Simulation summary

At the DFT (PBEsol) level, Ag5Al (P-62m) shows a volume of 16.3 Å³ per atom. At the DFT (r2SCAN) level, Nb6Fe2CuNi (Fmm2) shows a volume of 15.8 Å³ per atom. According to DFT (r2SCAN), Ta2VN3 (R32) has a volume of 10.1 Å³ per atom. At the MACE-MPA-0 (machine-learned potential) level, Ta4NiP (P4/mcc) shows a volume of 15.6 Å³ per atom. At the AM05 level, AgAu5O4 (C2/m) shows a volume of 15.8 Å³ per atom. According to DFT (r2SCAN), Nb4Co4Si3Ge (P-43m) has a volume of 14.7 Å³ per atom. At the hybrid DFT (HSE06) level, Hf2Ni3 (Cmce) shows a volume of 14.9 Å³ per atom. According to MACE-MPA-0 (machine-learned potential), HfMoGe (Pnma) has a volume of 17.1 Å³ per atom.